| crystal | symmetry | system | method | calculated band gap [eV] | experiment |
|---|---|---|---|---|---|
| CrB-type ZrSi | - | uniaxially strained by -3% along [001], zero transverse strain | r2SCAN | 0.00 | unstrained ZrSi (phase not stated): band gap = 0 eV (metallic, no gap) |
| CsRbMg2Bi2 | P4mm | - | HSE06 | 1.02 | - |
| MnRu2Ga | R-3m | +1.5% biaxial strain in the (10-10) plane, other dimensions held | HSE12s | 0.00 | - |
| CaV2O6 | P4/mmm | with the lattice vectors of CaTa2O6 | HSE06 | 0.83 | - |
| NbZrCoSi2 | C2/m | - | r2SCAN | 0.00 | - |
| BaHfSb2O8 | C2/m | +0.75% biaxial strain in the (001) plane | HSE06 | 4.30 | - |
| Ga4Al4Te3SeS4 | P3m1 | under uniaxial strain of -3% in the [11-20] direction | HSE06+D3 | 1.34 | - |
| Mn3Al2Ge | Cmmm | - | HSEsol | 0.00 | - |
| Pd3Ag2 | P4/mmm | +2% isotropic strain within the (001) plane | r2SCAN | 0.00 | - |
| SbNS2F6 | C2/m | P = 2 GPa | HSE06+D3 | 3.52 | - |
| PbMg2Se2Te | Immm | - | PBEsol | 0.48 | - |
| D0a MoNi3 | - | +0.8% isotropic strain within the (001) plane | r2SCAN | 0.00 | - |